First-principles data

Crystal, Symmetry, Method, Result
Li2B4O7, #110, r²SCAN, electron effective mass m* 0.69 m_0
AgBa4AsI2, #10, r2SCAN+rVV10, magnetic moment 0.11 μ_B/atom